Simulation summary

CHGNet 0.3.0 (machine-learned potential) run on Zn4CdSnO6 (No. 146) finished: lowest q = 0 optical phonon frequency ν_opt (minus sign if imaginary) = 64.37 cm^-1
r2SCAN+rVV10 run on TaAlPb2O6 (No. 225), using the Ba2AlTaO6 cell parameters finished: lowest q = 0 optical phonon frequency ν_opt (minus sign if imaginary) = -50.24 cm^-1